Task: estimate the DFT-LDA result for an Y_Ca center in tetragonal La₂CaS₄ (I4̄2d, no. 122) (1 of 4 replaced) (remark: doubtful).
Answer: substitutional energy 0.25 eV

Task: estimate the DFT (PBE) result for tetragonal NbTaMgO₆ (P4₂nm, no. 102).
Answer: effective mass of electrons 1.36 m0

Task: estimate the DFT-LDA result for the (111) surface of L12 PtNi3 (Pm-3m) (10.6 Å film).
Answer: spin polarization ratio near the Fermi energy -63.89 % and largest single-site spin moment (m_max) 0.691 μB

Q: What does PET-MAD-S 1.6 (machine-learned potential) give for HfTiO4 (P2/c)?
A: The mean atomic volume is 12.7 Å3/atom.

Task: estimate the DFT (PBE) result for the (111) body-centered cubic Mo surface (t_film = 4.6 Å).
Answer: mean nearest-neighbour distance 2.470 Å, distance between the top and bottom atomic planes of the slab 3.123 Å and shortest interatomic contact 2.408 Å

Q: What does SCAN give for a Cl_S center in tetragonal ZrSiS (P4/nmm, no. 129) (1 of 8 replaced) (remark: doubtful: it includes the strain energy of another functional's geometry)?
A: The substitutional energy is 0.82 eV.

Q: What does MS2 give for the (0001) surface of alpha-Ti (P63/mmc) (9.2 Å film) (remark: doubtful: it includes the strain energy of another functional's geometry)?
A: The surface energy γ is 2.28 J/m2.
In the lab, Ti (P63/mmc) shows a mean surface energy of 1.7 J/m².

Task: estimate the PW91 result for GeTiO4 (Pmmm) (remark: doubtful: it includes the strain energy of another functional's geometry).
Answer: heat of formation -2.33 eV per atom

Q: What does DFT (PBEsol) give for the (110) surface of Cs2RbI3 (I4/mmm) (7.5 Å film)?
A: The surface energy γ is 0.08 J/m2.

Task: estimate the HSE06@PBE result for the (010) monoclinic AlGaAsP surface (Cm, no. 8) (t_film = 17.7 Å).
Answer: electron affinity (EA) 4.01 eV

Task: estimate the DFT (PBE) result for a neutral Va_I center in 2H-PbI₂ ((0001)-oriented, in-plane biaxial strain of -3%, supercell size 27 atoms).
Answer: net magnetic moment of the simulation cell (spin only) 0.999 μB and largest single-site spin moment (m_max) 0.070 μB

Task: estimate the SevenNet-l3i5 (machine-learned potential) result for monoclinic Nb₃Al₃N₈ (Pm, no. 6).
Answer: mean atomic volume 13.7 Å3/atom